DFT results

With r²SCAN, we obtain for I on Se's site in MgZn3Se4 [P-43m] (an ordered alloy) a Bader charge of the I atom (defect charge +1) of -0.56 e. With LAK on r2SCAN geometries, we obtain for an O atom (bonded to 3 In; 3.14 Å from the defect) at interstitial H (charge +1; as a hydroxyl; nearest metals In at 2.6 Å, In at 2.8 Å, In at 2.9 Å, In at 2.9 Å and In at 3.1 Å) in amorphous oxide of In and Zn in the atomic ratio 5:1 (remark: such values missed their lab check; a learned potential made the glass; the sign means little, as η is near 1) a quadrupole coupling C_Q of ¹⁷O of 4.26 MHz. With LAK on r2SCAN geometries, we obtain for beta-Ga$_2$O$_3$ (C2/m) containing 3.2×10²¹ phosphorus atoms per cubic centimeter in place of 8.33% of its gallium atoms (periodic array of neutral dopants, site beside 4 O, at the undoped r2SCAN lattice, site symmetry m, no spin-orbit coupling) (remark: not checked against measurements; another form is close in energy, and other methods may prefer it) a theoretical mean energy of the second-lowest impurity band in the gap (above the valence band edge) of 1.84 eV, a theoretical bottom of the second-lowest impurity band in the gap (above the valence band edge) of 1.49 eV, a theoretical top of the second-lowest impurity band in the gap (above the valence band edge) of 2.05 eV, a filling of the second-lowest impurity band in the gap of 100 %, a share on P of the second-lowest impurity band in the gap of 32 % and a share on P's neighbors of the second-lowest impurity band in the gap of 27 %. With r2SCAN on HSE06 geometries, we obtain for a nearest-neighbor C$_{Al}$–Ca$_{Al}$ pair in sapphire (Al$_2$O$_3$) (charge +1, spin 1/2, about C1 symmetry, nucleus: O with 3 Al at 1.78 to 1.94 Å, 2.2 Å from the atom with the most spin) (remark: a lower, rearranged state exists; in a test radical the isotropic part was over 25% off the all-electron value) an isotropic ¹⁷O hyperfine coupling a of -74.0 MHz and an axial ¹⁷O hyperfine coupling b (A∥ = a + 2b) of -42.3 MHz. With GGA-PBEsol, we obtain for cubic rocksalt (B1) GaN with zinc and tin substituting 4.17% and 4.17% of the cations, respectively (stress-free, one quasi-random Ga44Zn2Sn2N48 cell) (remark: the same calculation in r2SCAN+rVV10 missed its lab check) an energy relative to the wurtzite phase of 820.0 meV per formula unit. With RPBE//rev-vdW-DF2, we obtain for the reaction CH3OH* → CH3* + OH* on Mo(321) precovered with 1.2 PhEt per nm² (1.67 nm² cell, PhEt: ethylbenzene) (remark: any barrier to entering the layer is left out) an energy of the transition state relative to the gas-phase reactant of 0.70 eV. With r2SCAN + Landauer transport, we obtain for Cu at the Σ5 (210)[001] symmetric tilt grain boundary in bcc W (substituting for W, 1.11 solute atoms per nm²) (remark: this method missed its lab check on pure metals' clean boundaries; may not be converged) a specific resistance added to the clean boundary's of 0.020 fΩ m², a specific resistance of 1.44 fΩ m², a mean electron reflection probability of 55.1 % and a Landauer conductance per area of 0.3828 ×10¹⁵ S/m². Calculations on an In atom (bonded to 5 O; 2.71 Å from the defect) at interstitial H (charge +1; as a hydroxyl; nearest metals In at 2.3 Å, In at 2.6 Å, In at 2.7 Å, In at 2.9 Å and In at 3.3 Å) in amorphous In-Ga-Zn oxide (In:Ga:Zn = 3:1:1) with HSE06 on r2SCAN geometries (remark: such values missed their lab check, which had only other elements; a learned potential made the glass; includes a lasting rearrangement of the glass) yield a quadrupole coupling C_Q of ¹¹⁵In of -241 MHz. With r2SCAN-D4/SMD//B3LYP-D4, we obtain for the aqueous cleavage of the Ti-N bond of Ti(OH)3-NHTi(OH)3 (a cluster model of the oxidised surface of a nitride of Ti) by H2SO4 (3 further explicit waters, etchant at 1 mol/L, its parts already together, a path on which the metal first binds the new group) (remark: this method missed its lab check; the change with temperature is unreliable; the metal has fewer neighbors than in many solids, so may react far more easily than its film; the metal may hold too few waters; ωB97M-V's barriers on metals are below measured ones; forms with a further bridge, which can be much lower, were left out) a log10 of the Eyring rate per bond in s⁻¹ (80 °C, 1 mol/L of preassociated etchant) of 9.1 and a log10 of the Eyring rate per bond in s⁻¹ (160 °C, 1 mol/L of preassociated etchant) of 10.2. Calculations on Cl$_{i}$ in TaSi$_2$ [P6$_2$22] (most stable site, Cl taken from HCl with release of H2) with RPBE on rescaled r2SCAN geometries (remark: not checked against measurements) yield a solution energy (without zero-point energy) of 7.59 eV and a solution energy (with zero-point energy from r2SCAN) of 7.61 eV. With rev-vdW-DF2, we obtain for the AlH(CH$_3$)$_2$* → AlH(CH$_3$)* + CH$_3$* step on a mixed Al/Ni-terminated NiAl(110) slab carrying 7.5 co-adsorbed CH$_3$ per nm² beforehand (0.94 nm² cell) (remark: this method missed its lab check on clean surfaces' barriers; the barrier may be far too high, as the path may not begin at the reactant's lowest pose; counts from the reactant's rearranged layer; the top may be too high, as its layer is in a higher form than the reactant's) an energy of the transition state relative to the gas-phase reactant of -0.39 eV and an energy of the transition state less that on the clean surface, both relative to the gas of 1.01 eV. With PBEsol on HSE06 geometries, we obtain for Cr$_{Hf}$ in ordered Hf$_{0.5}$Zr$_{0.5}$O$_2$ [Pc] (polar orthorhombic phase, Hf and Zr in alternate (001) planes, charge -1, spin 3/2, about C1 symmetry, nucleus: Zr with 7 O at 2.04 to 2.27 Å, 3.36 Å from the atom with the most spin) (remark: hardly checked against measurements for such a metal; the isotropic part is numerically unsure by about 3 MHz; the isotropic part lacks core polarization) an isotropic ⁹¹Zr hyperfine coupling a of -3.34 MHz. With HISS, we obtain for vacant O site in amorphous InGaZnO$_4$ (270 K/ps quench) (mean over samples) (remark: a learned potential made the glass; not checked against measurements) a transition level below conduction band (+2/0, between each charge's most stable site) of 0.15 eV. With optB88-vdW//rev-vdW-DF2, we obtain for cyclo[C(O)CCHCHCHCCHCH]* on Rh(100) (remark: the same calculation in rev-vdW-DF2 missed its lab check) a formation energy (against H2O(g), CH4(g) and H2(g)) of 8.23 eV. With HSE, we obtain for Cr$_{Sn}$ in rutile SnO$_2$ (charge -1, spin 3/2, about D2h symmetry, nucleus: O with 1 Cr at 2.02 Å and 2 Sn at 2.03 to 2.04 Å, 2.02 Å from the atom with the most spin, mean of 4 alike) a net p spin on the atom (in its PAW sphere) of -0.006 electrons. With optB88-vdW//rev-vdW-DF2, we obtain for HCOOH* → HCOO* + H* on ethylbenzene-precovered Ru(10$\bar{1}$5) (1.8 molecules/nm²) (1.69 nm² cell, PhEt: ethylbenzene) (remark: the same calculation in rev-vdW-DF2 missed its lab check on clean surfaces' barriers; an adsorbed state may be short-lived) an activation barrier from the adsorbed reactant of 0.58 eV.